compound & case & functional & remark & result \\
\hline
an adlayer of MoO2 on Mo(321) & 1.11 nm² cell & r²SCAN+rVV10//rev-vdW-DF2 & not checked against measurements; lies above a mixture of thinner and denser layers in rev-vdW-DF2 & E$_{ads}$ per adsorbate at 6.3 nm⁻² (average, negative = bound) -7.36 eV \\
gas-phase formation of Ga(C$_{2}$H$_{5}$)$_{2}$(CH$_{3}$S) and C$_{2}$H$_{6}$ from Ga(C$_{2}$H$_{5}$)$_{3}$ and CH$_{3}$SH by protonolysis & - & ωB97X-D3(BJ) & - & entropy of reaction at 298 K and 1 bar -13.0 J/(mol K); ZPE contribution to the enthalpy of reaction 9.8 kJ/mol \\
bimolecular oxidative-addition reaction between W(CO)$_{5}$(g) and HBr(g) producing WHBr(CO)$_{5}$(g) & - & transition-state theory with Eckart tunneling on ωB97M-V//ωB97X-D3(BJ) & this method missed its lab check on rates; in ωB97M-V at 300 °C it's limited by collisions, so only an upper bound; part of the path wasn't followed, so the barrier may be higher; overstated, as the saddle lies below the reactants; may be far slower at low pressure & log10 of the bimolecular rate constant in cm³/(molecule·s) at 100 °C (high-pressure limit) -9.6; log10 of the bimolecular rate constant in cm³/(molecule·s) at 200 °C (high-pressure limit) -9.5; log10 of the bimolecular rate constant in cm³/(molecule·s) at 300 °C (high-pressure limit) -9.5; log10 of the bimolecular rate constant in cm³/(molecule·s) at 400 °C (high-pressure limit) -9.6 \\
GeH$_{4}$/Si(100)-(2×1) with NH$_{2}$ and H on opposite ends of each dimer and every NH$_{2}$ on the same side of the row & molecular adsorbate, areal density 0.85 nm⁻² & RPBE-D3//r²SCAN+rVV10 & not checked against measurements & E$_{ads}$ (negative for stable adsorption) -0.18 eV \\